r2SCAN predicts that Ca₄B₂O₆BrCl [#156] has a static ε_r of 12.9.

r2SCAN predicts that RuScNaH₆ [#216] (on the lattice of NaYRuH6) has a static ε_r of 38.1.